Simulation summary

With HSE03, we obtain for the HgZn2Se3(010) surface [No. 9] (18.5 Å film) a computed energy gap of 1.6 eV.